Calculated properties

| crystal | symmetry | system | functional | remark | indium-115 isotropic HFC constant [MHz] | axial component of the ¹¹⁵In hyperfine tensor, (A∥ − a_iso)/2 [MHz] |
|---|---|---|---|---|---|---|
| InGaZnO₄ (indium gallium zinc oxide) | P2/m, no. 10 | iridium substituting for gallium, Ga and Zn ordered in rows, charge +3, spin 1/2, about Cs symmetry, nucleus: In with 6 O at 2.15 to 2.23 Å, 4.87 Å from the atom with the most spin | r2SCAN on HSE06 geometries | the isotropic part lacks core polarization | -15.0 | -0.24 |